First-principles data

Task: estimate the r2SCAN result for a chemically disordered alloy of Al$_{0.923}$B$_{0.077}$As [F$\bar{4}$3m].
Answer: E$_{mix}$ 42.0 meV/atom, interaction parameter Ω 1.184 eV per shared site, density ρ 3.78 g/cm3 and V/V$_{Vegard}$ − 1 0.1 %

Q: What does r2SCAN give for a chemically disordered alloy of Cu$_2$Zn$_{0.375}$Mg$_{0.625}$SiS$_4$ [Pmn2$_1$]?
A: The E$_{mix}$ is 1.2 meV/atom, the interaction parameter Ω is 0.042 eV per shared site, the density ρ is 3.65 g/cm3 and the V/V$_{Vegard}$ − 1 is 0.0 %.

Task: estimate the r2SCAN result for a chemically disordered alloy of La$_2$MgRh$_{0.75}$Ti$_{0.25}$O$_6$ [P2$_1$/c].
Answer: E$_{mix}$ 0.5 meV/atom, interaction parameter Ω 0.026 eV per shared site, net magnetic spin moment μ$_{spin}$ 0.08 μB per atom, density ρ 6.59 g/cm3 and V/V$_{Vegard}$ − 1 0.0 %

Q: What does r2SCAN give for a chemically disordered alloy of Ta$_{1.5}$V$_{0.5}$O$_5$ [C2/c]?
A: The E$_{mix}$ is 13.7 meV/atom, the interaction parameter Ω is 0.256 eV per shared site, the density ρ is 7.73 g/cm3 and the V/V$_{Vegard}$ − 1 is 0.4 %.

Q: What does r2SCAN+rVV10 give for a chemically disordered alloy of GeSe$_{0.938}$Te$_{0.062}$ [Pnma]?
A: The E$_{mix}$ is 4.4 meV/atom, the interaction parameter Ω is 0.149 eV per shared site, the density ρ is 5.34 g/cm3 and the V/V$_{Vegard}$ − 1 is 0.8 %.

Q: What does r2SCAN give for a chemically disordered alloy of Sc$_{0.5}$Y$_{0.5}$Se [Fm$\bar{3}$m]?
A: The E$_{mix}$ is 15.8 meV/atom, the interaction parameter Ω is 0.127 eV per shared site, the density ρ is 5.46 g/cm3 and the V/V$_{Vegard}$ − 1 is 0.5 %.

Q: What does r2SCAN give for a random alloy of ScV0.25As0.75O4 [I41/amd]?
A: The E$_{mix}$ is -0.2 meV/atom, the interaction parameter Ω is -0.005 eV per shared site, the density ρ is 4.25 g/cm3 and the V/V$_{Vegard}$ − 1 is 0.0 %.

Task: estimate the r2SCAN+rVV10 result for a chemically disordered alloy of Sr$_3$Si$_{0.5}$Ge$_{0.5}$O [Pnma].
Answer: E$_{mix}$ 0.0 meV/atom, interaction parameter Ω 0.000 eV per shared site, density ρ 4.31 g/cm3 and V/V$_{Vegard}$ − 1 0.0 %

Task: estimate the r2SCAN result for a chemically disordered alloy of Gd$_{0.5}$Ho$_{0.5}$TaO$_4$ [P2/c].
Answer: E$_{mix}$ 1.4 meV/atom, interaction parameter Ω 0.035 eV per shared site, net m$_s$ (excl. Ho 4f) 0.00 μB per atom, density ρ 9.10 g/cm3 and V/V$_{Vegard}$ − 1 0.0 %

Q: What does r2SCAN give for a chemically disordered alloy of Nb$_{0.5}$Gd$_{0.5}$B$_2$ [P6/mmm]?
A: The E$_{mix}$ is -24.8 meV/atom, the interaction parameter Ω is -0.298 eV per shared site, the net magnetic spin moment μ$_{spin}$ is 1.17 μB per atom, the density ρ is 7.65 g/cm3 and the V/V$_{Vegard}$ − 1 is -1.5 %.

Q: What does r2SCAN give for a chemically disordered alloy of MgSiP$_{0.233}$As$_{1.767}$ [I$\bar{4}$2d]?
A: The E$_{mix}$ is 1.8 meV/atom, the interaction parameter Ω is 0.035 eV per shared site, the density ρ is 3.45 g/cm3 and the V/V$_{Vegard}$ − 1 is 0.0 %.

Task: estimate the r2SCAN result for a chemically disordered alloy of Ti$_{1.5}$V$_{0.5}$GaC [P6$_3$/mmc].
Answer: E$_{mix}$ -2.1 meV/atom, interaction parameter Ω -0.022 eV per shared site, density ρ 5.67 g/cm3 and V/V$_{Vegard}$ − 1 -0.3 %